Simulation summary

interstitial hydrogen in amorphous SnO<sub>2</sub>, structure 1, 156 atoms per cell / HSE06 (relaxed in HSE06) + transition-state theory with r2SCAN prefactors (remark: a learned potential made the glass; the activation energy is too high, to judge by measurements on In-Ga-Zn oxides) / log10 of the defect's diffusivity in cm²/s (charge +1, at 100 °C): -18.9 / log10 of the defect's diffusivity in cm²/s (charge +1, at 200 °C): -15.2 / log10 of the defect's diffusivity in cm²/s (charge +1, at 300 °C): -12.8 / log10 of the defect's diffusivity in cm²/s (charge +1, at 400 °C): -11.1